r²SCAN run on Ga2B3N3P2 (space group I-4m2, #119) finished: mean density of states in a window of roughly ±0.2 eV centred on E_F = 0.228 states/eV per atom
vdW-DF run on SiGe4C3 (space group I-42m, #121), +1.5% biaxial strain in the (100) plane finished: calculated band gap = 0.37 eV
r²SCAN run on MnPt6In (space group P4/mmm, #123) finished: cell volume per atom = 15.6 Å³/atom
r²SCAN run on MnGe2 (space group P4/mmm, #123), spins ferromagnetic finished: magnetization M = 1.03 μB per atom
r²SCAN run on Nb4GaC2 (space group R-3m, #166), +2% uniaxial strain along [11-20] finished: unit-cell edge length c = 35.15 Å, mass density = 7.622 g/cm³, mean NN distance = 2.270 Å, minimum first-shell distance around Ga = 2.837 Å, maximum distance from Ga to its first-shell neighbors = 3.201 Å, mean ε_trans = -0.561 %
r²SCAN run on In3Al3As4P2 (space group Cm), at 1 GPa finished: CBM effective mass = 0.16 m0
r2SCAN+rVV10 run on Ru3CoNiAl5 (space group P4mm, #99) finished: mean density of states in a window of roughly ±0.2 eV centred on E_F = 0.508 states/eV per atom
PET-OMat-S (machine-learned potential) run on HfTaCr2C4 (space group R-3m) finished: cell volume per atom = 10.3 Å³/atom